Task: estimate the HSE06 result for the (010) face of monoclinic AuAgSn2 (P21/m) (6.5 Å thick film) (remark: doubtful: it includes the strain energy of another functional's geometry).
Answer: surface energy 0.6 J/m2

Q: What does GGA-PBEsol give for In_{Au} (site 4 of 5) in tetragonal MgAu14Al (P4/mmm) (1/28 substitution) (remark: doubtful: the k-mesh, or the interpolation on it, may be too coarse)?
A: The density of states within about 0.4 eV of the Fermi level is 0.310 states/eV per atom.

Q: What does LDA+U give for BaMnPF (P4/nmm)?
A: The density of states within about 0.2 eV of the Fermi level is 0.150 states/eV per atom, the spin polarisation near the Fermi level is -34.88 % and the largest spin moment on one atom is 4.414 μB.

Q: What does r²SCAN give for the (100) face of orthorhombic Ag2In (Pnma) (11.9 Å thick film)?
A: The computed band gap is 0.0 eV.

Task: estimate the r²SCAN result for the (11-20) face of hexagonal UPt2Sn (P63/mmc) (6.2 Å thick film) (remark: doubtful: it includes the strain energy of another functional's geometry).
Answer: surface energy 1.1 J/m2

Q: What does HSE06 give for the (001) face of α-thorium chloride (12.8 Å thick film)?
A: The electron affinity is 3.8 eV.

Q: What does optPBE-vdW give for the (001) surface of B20 NiSi (P213) (8.9 Å film)?
A: The density of states within about 0.2 eV of the Fermi level is 0.347 states/eV per atom.

Task: estimate the SevenNet-l3i5 (machine-learned potential) result for the (001) face of orthorhombic thallium manganese trichloride (TlMnCl3) (Pnma) (7.2 Å thick film).
Answer: surface energy 0.1 J/m2

Q: What does GGA-PBEsol give for a (010)-oriented film of CaPtGa2 (thickness ≈ 10 Å)?
A: The work function is 2.8 eV.

Task: estimate the optB88-vdW result for neutral P_{i} in monoclinic In7GaP7Sb (Cm) (32-atom simulation cell).
Answer: computed gap between filled and empty levels 0.000 eV

Task: estimate the WC result for trigonal PdPtSb2 (P-3m1).
Answer: density of states within about 0.4 eV of the Fermi level 0.515 states/eV per atom

Task: estimate the rVV10 result for an isolated sheet of rhombohedral germanium monophosphide (GeP) (R-3m) (layer count 1).
Answer: electron affinity 4.7 eV